First-principles data

clean GaAs(001)-c(4×4)β surface, reaction Al(CH3)3(g) → Al(CH3)2* + CH3* (dissociative adsorption) at the two atoms of one dimer (bare As and bare As), central dimer of the block, 1.28 nm² surface cell | r2SCAN+rVV10 | length of the new Al-As bond in the product: 2.51 Å | length of the new C-As bond in the product: 1.96 Å
the reaction Mo(PF3)3* → Mo(PF3)2* + PF3* on Si-terminated tetragonal MoSi2(112) | optB88-vdW//rev-vdW-DF2 (remark: this method puts whole depositions too far uphill) | reaction energy (each species adsorbed separately): 0.21 eV
Cu2O(100) with 5.6×10¹⁴ cm⁻² bridging OH (copper native oxide model), reaction O-H* + MoCl5 → O-MoCl4* + HCl at a full inhibitor layer of butanethiol (bound by BuSH + OH* → C4H9S* + H2O; 5.6 per nm²), less one molecule per cell,, A = 1.43 nm² per cell | r2SCAN+rVV10 | Bader charge of the reacting O atom at the transition state: -1.12 e | Bader charge of the reacting H atom at the transition state: 0.41 e | Bader charge of the reacting Mo atom at the transition state: 1.95 e | Bader charge of the reacting Cl atom at the transition state: -0.39 e
amorphous InGaZnO4 (a-InGaZnO4), Ga atom (bonded to 4 O; 3.75 Å from the defect) at interstitial H (charge +1; as a hydroxyl; nearest metals Zn at 2.4 Å, In at 2.7 Å, In at 2.9 Å, Zn at 2.9 Å and In at 2.9 Å) | LAK on r2SCAN geometries (remark: such values missed their lab check; a learned potential made the glass; includes a lasting rearrangement of the glass; the sign means little, as η is near 1) | quadrupole coupling C_Q of ⁷¹Ga: 11.7 MHz
p(2×2) asymmetric-dimer structure of clean Si(100), GeH4 adsorbed, supercell area 1.18 nm², p_gas = 10 Pa | transition-state theory on r2SCAN+rVV10 | log10 of the equilibrium fractional coverage by the intact molecule, ignoring reactions (250 °C): -6.6
W on the Ti site at the (131) twin boundary in C54 TiSi2, boundary solute density of one atom per 0.73 nm², a, b and c assigned from shortest to longest axis | r2SCAN (remark: not checked against measurements) | Rice-Wang change in the work of separation per solute atom (negative if embrittling) (solute left where the cleavage finds it): 0.63 eV | change in the work of separation per area (solute left where the cleavage finds it): 0.14 J/m² | free-surface segregation energy from a substitutional site in bulk TiSi2 (negative if bound) (solute left where the cleavage finds it): 0.72 eV
Ag (space group Fm-3m), In on Ag's site at the intrinsic stacking fault on (111) | r2SCAN (VASP) (remark: this method missed its lab check; no larger than its uncertainty) | change in the fault energy per 1% of sites (estimated for a dilute random solution): -0.7 mJ/m²
acac adsorbed on Ru(10-15), acac: acetylacetonate | rev-vdW-DF2 | shortest bond from adsorbate O to surface Ru: 1.98 Å | shortest bond from adsorbate C to surface Ru: 2.20 Å | longest C-C bond length within the adsorbate: 1.51 Å | longest C-O bond length within the adsorbate: 1.36 Å